transition-state theory on r2SCAN+rVV10 gives the reaction O-H* + Mo(cht)(CO)3 → O-Mo(CO)3(cht·H)* (Mo(cht)(CO)3 = tricarbonyl(cycloheptatriene)molybdenum) on amorphous TiO2 with 4.1 OH/nm² (A = 1.46 nm², P = 10 Pa) (remark: this method missed its lab check on sticking probabilities; one patch of a glass that a learned potential made) a Arrhenius activation energy of the reaction from the adsorbed state (250 °C) of 0.61 eV, a log10 of the prefactor of the reaction from the adsorbed state in s⁻¹ (250 °C) of 11.8, a log10 of the rate constant of the reaction from the adsorbed state in s⁻¹ (250 °C) of 5.9, a log10 of the reverse rate constant in s⁻¹ (250 °C) of 7.9 and a log10 of the forward rate per site in s⁻¹, ignoring the reverse reaction (250 °C) of 1.2. transition-state theory on r2SCAN+rVV10 predicts that the reaction C6H13S* + H2O → HexSH + OH* at a full inhibitor layer of hexanethiol (bound by HexSH → C6H13S* + ½ H2; 6.1 per nm²) on W(110) (clean surface) (A = 1.48 nm², P = 10 Pa) (remark: this method missed its lab check on layers' densities and losses; a higher saddle may lie on the way; an unconfirmed saddle; includes a rearrangement of the surface; the reference surface relaxed to a lower form; the saddle may be that of another motion; with estimated vibrations) has a Arrhenius activation energy of the reaction from the adsorbed state (250 °C) of 0.99 eV, a log10 of the prefactor of the reaction from the adsorbed state in s⁻¹ (250 °C) of 14.9 and a log10 of the rate constant of the reaction from the adsorbed state in s⁻¹ (250 °C) of 5.4. transition-state theory on r2SCAN+rVV10 predicts that the reaction Hf(OtBu)4 → C16H35HfO4* + H* (by C-H scission; Hf(OtBu)4 = tetrakis(tert-butoxo)hafnium) at a full inhibitor layer of 3-hexyne (bound by hexyne → C6H9* + ½ H2; 2.7 per nm²) on Cu(111) (clean surface) (A = 1.48 nm², P = 10 Pa) (remark: not checked against measurements; the inhibitors move aside, over an unknown barrier; with estimated vibrations) has a Arrhenius activation energy of the reaction from the adsorbed state (250 °C) of 2.32 eV, a log10 of the prefactor of the reaction from the adsorbed state in s⁻¹ (250 °C) of 11.6, a log10 of the rate constant of the reaction from the adsorbed state in s⁻¹ (250 °C) of -10.8, a log10 of the reverse rate constant in s⁻¹ (250 °C) of 4.0 and a log10 of the reaction probability per collision (250 °C) of -22.6. transition-state theory on r2SCAN+rVV10 predicts that the reaction hexyne → C6H9* + H* (by C-H scission, on the surface's metal atoms; hexyne = 3-hexyne) on bare TiN(100) (1.16 nm² cell, gas at 10 Pa) (remark: this method missed its lab check on sticking probabilities) has a Arrhenius activation energy of the reaction from the adsorbed state (250 °C) of 1.20 eV, a log10 of the prefactor of the reaction from the adsorbed state in s⁻¹ (250 °C) of 13.6, a log10 of the rate constant of the reaction from the adsorbed state in s⁻¹ (250 °C) of 2.0, a log10 of the reverse rate constant in s⁻¹ (250 °C) of 3.4 and a log10 of the reaction probability per collision (250 °C) of -5.4.